According to MACE-MPA-0 (machine-learned potential), tetragonal magnesium germanium nitride (MgGeN₂) [No. 122] has a GH of 79.04 GPa, an aggregate Young's modulus Y (VRH) of 201.0 GPa, an elastic tensor component C11 of 221.9 GPa, an elastic tensor component C12 of 106.4 GPa, an elastic tensor component C13 of 123.7 GPa and an elastic tensor component C33 of 172.5 GPa.
At the r²SCAN level, orthorhombic ordered Ba₀.₅Sr₀.₅AgGe₃ [No. 38] shows a volume per atom of 22.5 A^3/atom.
According to PET-OMat-S (machine-learned potential), PtSiP2 [P-4m2] has a volume per atom of 18.6 A^3/atom.
According to GGA-PBEsol, tetragonal CaAgGeSi₂ [No. 107] has a bulk modulus B of 78 GPa.
At the r2SCAN+D3(BJ) level, trigonal W₂MoS₅Te [No. 156] shows a directionally averaged hole effective mass (harmonic mean) of 0.979 m₀.
According to HISS, monoclinic KRbLaYTe₃S [No. 6] has a directionally averaged hole effective mass (harmonic mean) of 0.475 m₀, a GH of 17.55 GPa, an aggregate Young's modulus Y (VRH) of 43.95 GPa, a max. Γ phonon freq. (computed cell) of 214.8 cm⁻¹, a formation energy referenced to the P2/m phases of KRbLaYTe₄ and KRbLaYS₄ of 14.03 meV/atom and a Poisson's ratio (Voigt–Reuss–Hill average) of 0.252.
At the PET-OMat-S (machine-learned potential) level, orthorhombic NbV₂Si [No. 40] shows a volume per atom of 14.4 A^3/atom.
At the r²SCAN level, rhombohedral ordered GaP₀.₈Sb₀.₂ [No. 160] (remark: without LO-TO splitting) shows an ω_max(Γ) of 381 cm⁻¹.